Computed values

Calculations on BaCuScTe3 (space group Cmcm, #63) with HSE06 + SOC yield an intrinsic c-axis conductivity per unit relaxation time (σ_c/τ) at T = 300 K of 8.8e-06 ×10¹⁸ per Ω m s, an intrinsic c-axis conductivity per unit relaxation time (σ_c/τ) at T = 600 K of 0.0076 ×10¹⁸ per Ω m s and an intrinsic c-axis conductivity per unit relaxation time (σ_c/τ) at T = 900 K of 0.095 ×10¹⁸ per Ω m s.
Calculations on Ba2ZnSb2 (space group Ibam, #72) with HSE06 + SOC yield an intrinsic electrical conductivity in the a direction divided by the relaxation time at 300 K of 1.7e-05 ×10¹⁸ per Ω m s, an intrinsic electrical conductivity in the a direction divided by the relaxation time at 600 K of 0.016 ×10¹⁸ per Ω m s, an intrinsic electrical conductivity in the a direction divided by the relaxation time at 900 K of 0.21 ×10¹⁸ per Ω m s, a σ_bb/τ at zero doping and T = 300 K of 3.4e-05 ×10¹⁸ per Ω m s, a σ_bb/τ at zero doping and T = 600 K of 0.025 ×10¹⁸ per Ω m s and a σ_bb/τ at zero doping and T = 900 K of 0.28 ×10¹⁸ per Ω m s.